TiCoP [No. 62], (001) slab, 10.2 Å film by r²SCAN+rVV10 -> work function 3.82 eV
tungsten [No. 223], (311) slab, 5.9 Å film by r2SCAN meta-GGA -> work function 4.44 eV [experiment: W (bcc, Im-3m): work function = 4.5 eV (single crystal, (311) face, probe-hole field emission microscopy)]
Sc<sub>2</sub>NiAg [No. 123], (110) slab, 9.0 Å film by DFT-LDA -> work function 3.60 eV
Ca<sub>3</sub>ZnAl<sub>3</sub>Ge<sub>2</sub> [No. 189], (10-10) slab, 6.0 Å film by HISS -> work function 3.43 eV
inverse Heusler Mn2CoGa [F-43m], (110) surface, 8.0 Å film by N12 (remark: doubtful) -> work function 4.35 eV
Ti4RuFe3 [P4/mmm], (110) surface, 4.2 Å film by r2SCAN meta-GGA -> work function 4.34 eV
KYTe<sub>2</sub> [No. 166], (10-10) slab, 12.8 Å film by DFT (PBEsol) -> work function 3.97 eV
TiTaNb<sub>2</sub>C<sub>3</sub> [No. 160], (11-20) slab, 4.7 Å film by HSE03 -> work function 3.71 eV
AgAl [No. 12], (100) slab, 12.2 Å film by DFT (PBEsol) -> work function 4.47 eV
MnFe2Ni [P3m1], (11-20) surface, 6.1 Å film by r²SCAN+rVV10 (remark: doubtful: the cells may differ in a second way, such as a distortion that only some of them made, so their differences needn't come from the stated change) -> work function 3.89 eV
NbZnGa [No. 129], (100) slab, 5.5 Å film by HSE06 hybrid DFT -> work function 4.45 eV
LaScZn<sub>2</sub> [No. 123], (110) slab, 7.3 Å film by AM05 -> work function 2.58 eV